Computed values

Within transition-state theory with Eckart tunneling on PW6B95-D3(BJ)//ωB97X-D3(BJ), the gas-phase abstraction NbCl5 + CH3 → NbCl4 + CH3Cl (remark: not checked against measurements) is found to have a log10 of the bimolecular rate constant in cm³/(molecule·s) at 100 °C (high-pressure limit) of -13.6, a log10 of the bimolecular rate constant in cm³/(molecule·s) at 200 °C (high-pressure limit) of -13.4, a log10 of the bimolecular rate constant in cm³/(molecule·s) at 300 °C (high-pressure limit) of -13.2 and a log10 of the bimolecular rate constant in cm³/(molecule·s) at 400 °C (high-pressure limit) of -13.0.